formula & symmetry & case & functional & strongest infrared line between 770 and 1250 cm⁻¹ [cm⁻¹] & strength of the strongest infrared line between 770 and 1250 cm⁻¹ [km/mol per formula unit] & strength per volume of all the infrared lines between 770 and 1250 cm⁻¹ [km/mol per Å³] & share of the strongest infrared line between 770 and 1250 cm⁻¹ in the strength of all [%] & highest vibration at Γ, without the longitudinal shift [cm⁻¹] \\
\hline
Ca$_3$MgB$_8$O$_{16}$ & #4 & window: 770 1250 & DFT (r2SCAN) & 828 & 2107 & 77.28 & 8 & 1168 \\